DFT results

At the transition-state theory on r2SCAN+rVV10 level, the reaction Al-O + H2O → Al-OH + H-O of one molecule with one Al-O bond in LaAlO3 with an amorphous structure (one representative bond, r = 1.75 Å, attacked atom Al (neighbors O ×4), leaving atom O (neighbors Al ×2, La ×2, angles to the bond 85°/121°/126°)) (remark: not checked against measurements; a learned potential made the glass; other bonds change too; the search is unsure in glasses with a metal; no tunnelling or back reaction) shows a log₁₀ of the pseudo-first-order rate constant per bond in s⁻¹, in equilibrium with gas at 1 bar and 400 °C of -4.2 and a log₁₀ of the pseudo-first-order rate constant per bond in s⁻¹, in equilibrium with gas at 1 bar and 900 °C of -0.3.